crystal	symmetry	system	method	result
Cr$_4$AlB$_4$	Immm	-	r2SCAN	ρ 5.80 g/cm^3; cohesion energy 5.12 eV atom⁻¹; total density of states (TDOS) at E$_F$ 0.32 per eV per atom
ScHfNSe2	R-3m	no spin	r2SCAN+rVV10	ρ 6.89 g/cm^3; cohesion energy 6.11 eV atom⁻¹
Cu$_2$MoO$_6$	Fddd	-	r2SCAN	ρ 5.12 g/cm^3; energy relative to competing phases 175 meV per atom; cohesion energy 4.48 eV atom⁻¹
CoIr$_2$S$_5$	Pmn2$_1$	-	r2SCAN+rVV10	ρ 7.62 g/cm^3; energy relative to competing phases 57 meV per atom; cohesion energy 4.93 eV atom⁻¹; total density of states (TDOS) at E$_F$ 0.18 per eV per atom
LaGa$_3$O$_6$	C2	NM calculation	r2SCAN	ρ 6.10 g/cm^3; cohesion energy 5.35 eV atom⁻¹
ScGaSb$_2$	P3m1	-	r2SCAN+rVV10	ρ 5.39 g/cm^3; energy relative to competing phases 242 meV per atom; cohesion energy 3.64 eV atom⁻¹; total density of states (TDOS) at E$_F$ 0.09 per eV per atom
Cr2Mo2Te5	P-1	-	r2SCAN+rVV10	ρ 7.00 g/cm^3; energy relative to competing phases 20 meV per atom; cohesion energy 3.91 eV atom⁻¹; total density of states (TDOS) at E$_F$ 0.35 per eV per atom
BiCuNi$_2$O$_6$	C2/m	-	r2SCAN+U+rVV10	ρ 7.15 g/cm^3; energy relative to competing phases 156 meV per atom
BaCu3PSe5	P1	-	r2SCAN	ρ 5.24 g/cm^3; energy relative to competing phases 58 meV per atom; cohesion energy 3.62 eV atom⁻¹; total density of states (TDOS) at E$_F$ 0.25 per eV per atom
Sr4Sb2O9	P21/c	-	r2SCAN	ρ 5.64 g/cm^3; cohesion energy 5.03 eV atom⁻¹
Fe3Co2Ir	P-3m1	-	r2SCAN+rVV10	ρ 10.86 g/cm^3; cohesion energy 5.58 eV atom⁻¹; total density of states (TDOS) at E$_F$ 0.554 per eV per atom
YIr$_2$Pt$_5$Al$_4$	I4/mmm	-	r2SCAN	ρ 14.33 g/cm^3; cohesion energy 6.20 eV atom⁻¹; total density of states (TDOS) at E$_F$ 0.154 per eV per atom
Cr4Si3	Pna21	-	r2SCAN	ρ 5.66 g/cm^3; energy relative to competing phases 37 meV per atom; cohesion energy 4.18 eV atom⁻¹; total density of states (TDOS) at E$_F$ 0.39 per eV per atom
Ta$_2$CoB$_2$	Immm	-	r2SCAN	ρ 13.43 g/cm^3; energy relative to competing phases 29 meV per atom; cohesion energy 7.30 eV atom⁻¹; total density of states (TDOS) at E$_F$ 0.39 per eV per atom
Bi$_2$IrO$_5$	Pc	-	r2SCAN+rVV10	ρ 10.39 g/cm^3; energy relative to competing phases 91 meV per atom; cohesion energy 4.50 eV atom⁻¹
Cu$_3$SF	I$\bar{4}$	-	r2SCAN+rVV10	ρ 5.87 g/cm^3; energy relative to competing phases 87 meV per atom; cohesion energy 3.87 eV atom⁻¹; total density of states (TDOS) at E$_F$ 0.02 per eV per atom
Ti2Ru5B3	Pnma	-	r2SCAN	ρ 8.95 g/cm^3; cohesion energy 6.56 eV atom⁻¹; total density of states (TDOS) at E$_F$ 0.38 per eV per atom
SrCoPd	P21/m	-	r2SCAN	ρ 6.49 g/cm^3; energy relative to competing phases 42 meV per atom; cohesion energy 3.90 eV atom⁻¹; total density of states (TDOS) at E$_F$ 0.47 per eV per atom
CuNiGaS$_3$	C222$_1$	-	r2SCAN	ρ 4.41 g/cm^3; energy relative to competing phases 27 meV per atom; cohesion energy 3.98 eV atom⁻¹
SrCrSnAs$_2$	C2/m	-	r2SCAN	ρ 5.25 g/cm^3; energy relative to competing phases 109 meV per atom; cohesion energy 3.44 eV atom⁻¹; total density of states (TDOS) at E$_F$ 0.38 per eV per atom
CrFe$_3$As$_3$	C2/m	-	r2SCAN+rVV10	ρ 7.03 g/cm^3; energy relative to competing phases 69 meV per atom; cohesion energy 4.08 eV atom⁻¹; total density of states (TDOS) at E$_F$ 0.54 per eV per atom
Ga$_2$HfTaN$_5$	Pmc2$_1$	-	r2SCAN	ρ 8.59 g/cm^3; energy relative to competing phases 97 meV per atom; cohesion energy 5.94 eV atom⁻¹
ZnSi2O5	Pc	-	r2SCAN	ρ 3.11 g/cm^3; energy relative to competing phases 19 meV per atom; cohesion energy 5.80 eV atom⁻¹
Fe$_2$Rh$_3$Al$_5$	P4/mmm	-	r2SCAN	ρ 7.16 g/cm^3; energy relative to competing phases 28 meV per atom; cohesion energy 5.13 eV atom⁻¹; total density of states (TDOS) at E$_F$ 0.43 per eV per atom
ThCo$_2$Tl	Pmma	-	r2SCAN	ρ 11.59 g/cm^3; energy relative to competing phases 63 meV per atom; cohesion energy 4.44 eV atom⁻¹; total density of states (TDOS) at E$_F$ 0.67 per eV per atom
U$_3$N$_5$	P2$_1$/c	-	r2SCAN	ρ 11.46 g/cm^3; energy relative to competing phases 19 meV per atom; cohesion energy 6.69 eV atom⁻¹
SrSiF6	R-3m	-	r2SCAN	ρ 4.10 g/cm^3; energy relative to competing phases -105 meV per atom; cohesion energy 5.25 eV atom⁻¹
AcZr$_5$Ga$_3$	Immm	-	r2SCAN	ρ 7.23 g/cm^3; energy relative to competing phases 133 meV per atom; cohesion energy 4.89 eV atom⁻¹
NiFeHTeO$_6$	P2$_1$	-	r2SCAN+U	ρ 5.63 g/cm^3; energy relative to competing phases 38 meV per atom
Hf$_2$SBr$_2$	P6$_3$/mmc	-	r2SCAN+D4	ρ 8.49 g/cm^3; energy relative to competing phases 19 meV per atom; total density of states (TDOS) at E$_F$ 0.04 per eV per atom
Cs$_2$Mn$_4$BeP$_4$	P$\bar{4}$m2	-	r2SCAN+rVV10	ρ 3.70 g/cm^3; energy relative to competing phases 123 meV per atom; cohesion energy 3.57 eV atom⁻¹; total density of states (TDOS) at E$_F$ 0.22 per eV per atom
HgSnS	P2$_1$/m	-	r2SCAN+rVV10	ρ 7.08 g/cm^3; energy relative to competing phases 91 meV per atom; cohesion energy 2.66 eV atom⁻¹; total density of states (TDOS) at E$_F$ 0.03 per eV per atom